freestanding Hf$_{0.5}$Zr$_{0.5}$O$_2$ membrane with (001) faces and 6 cation layers, derived from the polar oIII polymorph (Pca2_1), each surface takes up 2 HCl per 26 Å² cell, polar direction c, Hf and Zr ordered in alternate layers, face polarities refer to the film as cut
functional: one-shot HSE06 on r2SCAN+rVV10 orbitals and geometries
remark: not checked against measurements
energy of the crystal that it was cut from relative to the bulk monoclinic (P21/c) phase: 66.7 meV per cation

a free-standing (011) film of 5 cation layers cut from polar orthorhombic (Pmn21) HfO2, indexed on a 3.4 × 5.1 × 3.8 Å cell, with 2 H2O taken up on each face per 43 Å² cell, faces named by its polarization as cut
functional: r2SCAN+rVV10
remark: not checked against measurements
energy of the crystal that it was cut from relative to the bulk monoclinic (P21/c) phase: 109.9 meV per cation

freestanding ZrO$_2$ membrane with (101) faces and 8 cation layers, derived from the polar oIII polymorph (Pca2_1), polar c axis, coverage of 4 H$_2$O per 37 Å² on each face
functional: LDA on r2SCAN+rVV10 geometries
remark: not checked against measurements
energy of the crystal that it was cut from relative to the bulk monoclinic (P21/c) phase: 40.1 meV per cation